First-principles data

- SrBa3S4 (space group P4/mmm): DFT (PBEsol) hole mass (harmonic mean over directions) 0.546 m_e, shear modulus (Hill average) 27.40 GPa, Young's modulus (Hill average) 69.05 GPa, elastic constant C11 82.39 GPa, elastic constant C12 43.56 GPa